DFT results

## (110) ZnF2, reaction Zn* + 2 F* + 2 Htfac(g) → Zn vacancy + Zn(tfac)2(g) + 2 HF(g) (tfac = trifluoroacetylacetonate) at a top Zn atom (originally bonded to 5 F), periodic surface cell, 1.65 nm² in area
HSE06-D3(BJ)//r²SCAN+rVV10 results
remark: r2SCAN+rVV10 missed its lab check on which materials etch
overall reaction energy per atom removed: 2.42 eV

## COOH on CO/Ru(10-15) at a precoverage of 8.9 CO/nm², slab area 1.35 × 10⁻¹⁴ cm² per cell
RPBE//rev-vdW-DF2 results
remark: the same calculation in rev-vdW-DF2 missed its lab check on clean surfaces; the layer rearranges into a higher form than its reference, and a lower one may exist; the search may have missed a lower arrangement of the layer
energy of formation from H2O(g), CH4(g) and H2(g): 2.63 eV
change in adsorption energy relative to the clean surface (positive = weaker binding): 1.15 eV

## β-Si3N4, pair made of an Al dopant on a Si site and a C dopant on a Si site (Al_Si–C_Si), most stable geometry for each charge state
HSE06 results
remark: its two charges lie on unlike sites or axes; not checked against measurements
(0/-1) charge transition level above the VBM: 1.32 eV
pressure coefficient of the (0/-1) transition level relative to the valence band maximum: -40 meV/GPa
rate of change with pressure of EC − ET for the (0/-1) level: 53 meV/GPa

## H abstraction step Ir(N,N′-dimethylacetamidinate)(CO)2* → Ir(CH3NC(CH3)NCH2)(CO)2* + H* on iridium(111) at an B precoverage of 23.0 nm⁻², 1.61 nm² cell, Me-amd: N,N'-dimethylacetamidinate
rev-vdW-DF2 results
remark: the surface itself rearranges; the layer rearranges into a lower form than its reference; the search may have missed a lower arrangement of the layer
breaking C-H bond distance at the TS: 1.78 Å
magnitude of the imaginary vibrational wavenumber at the saddle point, slab kept rigid: 477 cm⁻¹
net atomic Bader charges summed over the adsorbate in the transition state: -0.60 e

## ScN (space group #225), cleavage along the (110) plane, cleaved with a step, in-plane cell dimensions 4.50 × 6.36 Å
HSE06 on r²SCAN geometries results
remark: not checked against measurements
work of cleavage into two relaxed surfaces with the energetically most favourable structure found at the r2SCAN level: 4.12 J/m^2

## gas-phase ligand exchange between HfH3F and SiH4 to form HfH4 and SiH3F
transition-state theory with Eckart tunneling on ωB97M-V//ωB97X-D3(BJ) results
remark: not checked against measurements
log10(k∞/cm³ molecule⁻¹ s⁻¹) at 100 °C: -27.7
log10(k∞/cm³ molecule⁻¹ s⁻¹) at 200 °C: -24.2
log10(k∞/cm³ molecule⁻¹ s⁻¹) at 300 °C: -22.0
log10(k∞/cm³ molecule⁻¹ s⁻¹) at 400 °C: -20.5

## MgO(111) (hydroxylated, bridging OH: 13.1 nm⁻²), surface Mg atom (bonded to 5 O; 1.1 Å below the adsorbate-free surface's top heavy atom) beside intact adsorbed SiH2Cl2, adsorbed at a surface density of 1.09 × 10¹⁴ per cm²
r²SCAN+rVV10 results
remark: at best metastable, as a reacted form is lower; a bond of the surface opens
shortest Mg–O bond length: 1.96 Å
largest bond length d(Mg–O): 2.07 Å

## Mo2C (space group #60), ζ-Fe2N prototype, lattice axes ordered a < c < b, tensile loading along [001], transverse and shear stresses relaxed
RPBE results
remark: not checked against measurements; in r2SCAN an instability sets in before the peak
engineering strain at the peak of the tensile stress–strain curve: 22.5 %

## aminated monoclinic HfO2(001), with 3.8 bridging NH2 and 3.8 bridging OH per nm², W atom (in C6O6W; bonded to 6 C) of reacted W(CO)6 (turned into C6H2NO6W (with NH2 from the slab, on Hf)), coverage 0.95 per nm²
r²SCAN+rVV10 results
remark: the surface is metastable, as it has a lower form; other products may be lower
shortest W–C bond length: 2.00 Å
largest bond length d(W–C): 2.25 Å
vertical distance above the highest heavy atom of the adsorbate-free surface: 2.6 Å

## interfacial S in the Mo(110)/two-layer graphene coincidence supercell, one solute atom in 1.12 nm², cells matched 16:22 at the surfaces, in-plane twist 6.2°, graphene strains -0.1% and -2.6%
rev-vdW-DF2 results
remark: the same calculation in r2SCAN missed its lab check; an idealized interface, with no sites tried inside the graphene
strengthening/embrittling energy per solute atom in the Rice-Wang model (solute on the cleaved graphene face, embrittling when negative): 3.54 eV

## amorphous gallium-zinc oxide (2:1 Ga:Zn), O atom (bonded to 1 Ga and 2 Zn; 3.18 Å from the defect) at an O vacancy (charge 0; the missing O was bonded to 3 Ga; nearest metals Ga at 1.4 Å, Ga at 1.9 Å, Ga at 2.7 Å, Zn at 3.2 Å and Ga at 3.5 Å)
r²SCAN results
remark: such values missed their lab check; a learned potential made the glass
¹⁷O quadrupolar coupling constant C_Q: 4.96 MHz
electric field gradient asymmetry parameter: 0.67

## B4 ZnO, pair made of an Ag dopant on a Zn site and a Sn dopant on a Zn site (Ag_Zn–Sn_Zn), charge +2, spin 1/2, about C1 symmetry, nucleus: Ag with 4 O at 2.03 to 2.51 Å, part of the defect and with the most spin
HSE06 results
remark: transition-metal guests' couplings missed their lab check; the orbital term is left out, and may be large
isotropic ¹⁰⁷Ag hf constant: 80.8 MHz
anisotropic ¹⁰⁷Ag hyperfine constant b (A∥ = a + 2b): 27.5 MHz

## V_O near the interface of orthorhombic Hf0.5Zr0.5O2 with its (100) face on amorphous Al2O3, a-Al2O3 side, 1.9 Å from interface 2, site with 3 Al nearest neighbors
HSE06 results
remark: one site in one model; a metastable level; not converged with the cell's size; a lower structure may be missing; this method missed its lab check; includes rebonding
vertical level for charge +1 → +2 above the VBM of orthorhombic Hf0.5Zr0.5O2: 0.93 eV
Franck-Condon relaxation energy in charge state +2 after the vertical transition from +1: 3.74 eV
offset ΔQ of the potential energy minima in the configuration coordinate diagram, +2/+1: 16.5 amu^½ Å

## zinc-blende CdTe, Si interstitial (Si_i)
HSE06 results
remark: a lower state may be missing; this method missed its lab check
lower limit of the stable charge states: 0.00 e

## the reaction Rh(cod)(Cp)* → Rh(Cp)* + cod* on Rh(111) precovered with 1.3 (Cp) per nm², 1.57 nm² cell, cod: 1,5-cyclooctadiene
optB88-vdW//rev-vdW-DF2 results
remark: the same calculation in rev-vdW-DF2 missed its lab check on clean surfaces' barriers; DFT didn't follow the whole path; the clean surface's value is doubtful
ΔEa,app (covered − clean), with gas-phase reference states: 0.22 eV

## N vacancy near the interface of Si3N4 on polar GaN surfaces, 6.0-Å depth in GaN relative to interface 2, (000-1) (N-polar) GaN face adjoining Si3N4, bonded to 4 Ga atoms
HSE06 results
remark: one site in one model
smallest Ga-Ga interatomic distance across the vacant site (charge state -1): 2.65 Å